DFT results

compound	system	functional	remark	result
transition state in the aqueous oxidation of the Si-H bond of SiH3-H by peracetic acid	3 further explicit waters, etchant at 1 mol/L, one-step oxidation; at this point: Si-O forms, H-O forms, Si-H breaks, O-O breaks and H transfer	B3LYP-D4/C-PCM	-	Si-H distance (bond to the leaving group) 1.587 Å; magnitude of the imaginary frequency 573 cm-1; Si-O distance (forming bond) 1.781 Å; angle between the forming bond and the bond to the leaving group 65 degrees
the second intermediate in the aqueous oxidation of the Si-H bond of Si(GeH3)(SiH3)(OH)-H (a cluster model of SiGe) by peracetic acid	3 further explicit waters, etchant at 1 mol/L, multistep oxidation; at this point: adduct	B3LYP-D4/C-PCM	-	Si-H distance (bond to the leaving group) 1.478 Å
the gas-phase insertion SiH3CH3 + SiH2 → CH3SiH2SiH3	-	ωB97X-D3(BJ)	-	Si-H distance (broken bond, in the product) 3.17 Å; Si-H Mayer bond order (broken bond, in the product) 0.00; Si-Si distance (new bond in the product) 2.33 Å; Si-Si Mayer bond order (new bond in the product) 0.95; Si-H distance (new bond in the product) 1.49 Å; Si-H Mayer bond order (new bond in the product) 0.95
the gas-phase oxidative addition Ir(acac)(CO)2 + SiH2Cl2 → IrH(SiHCl2)(acac)(CO)2	acac: acetylacetonate	ωB97X-D3(BJ)	-	Si-H distance (broken bond, in the product) 2.62 Å; Si-H Mayer bond order (broken bond, in the product) 0.08; Ir-Si distance (new bond in the product) 2.32 Å; Ir-Si Mayer bond order (new bond in the product) 0.94; Ir-H distance (new bond in the product) 1.61 Å; Ir-H Mayer bond order (new bond in the product) 0.82
gaseous SiH2FCl⁻	doublet, anion of: chlorofluorosilane	ωB97X-D3(BJ)	the ion is at best metastable	Si-H distance (center to ligand) 1.497 Å; Si-F distance 1.705 Å; Si-Cl distance 2.387 Å; Cl-Si-F angle 166 degrees; Cl-Si-H angle 91 degrees; F-Si-H angle 97 degrees
first transition state in the aqueous cleavage of the Si-H bond of Si(GeH3)F2-H (a cluster model of SiGe) by HF	3 further explicit waters, etchant at 1 mol/L, associative path; at this point: Si-F forms and H transfer	B3LYP-D4/C-PCM	-	Si-H distance (bond to the leaving group) 1.469 Å; magnitude of the imaginary frequency 137 cm-1; Si-F distance (forming bond) 2.428 Å; angle between the forming bond and the bond to the leaving group 75 degrees
reactant complex of the gas-phase reaction MoH2Cp2 + SiF(OSiH3)3 → MoHCp2F + SiH(OSiH3)3	singlet; second reactant: a molecular model of a fluoride; surface modeled: silica	ωB97X-D3(BJ)	-	Si-H distance (bond that the reaction forms) 3.02 Å; Si-H Mayer bond order (bond that the reaction forms) 0.02
entrance-channel complex for gas-phase formation of CH3N(CH3)SiH2SiHCl2 from SiH3N(CH3)2 and SiCl2 by insertion	spin singlet	ωB97X-D3(BJ)	-	Si-H distance (bond that the reaction breaks) 1.47 Å; Si-H Mayer bond order (bond that the reaction breaks) 0.97; Si-Si distance (bond that the reaction forms) 3.25 Å; Si-Si Mayer bond order (bond that the reaction forms) 0.04; Si-H distance (bond that the reaction forms) 3.42 Å; Si-H Mayer bond order (bond that the reaction forms) 0.00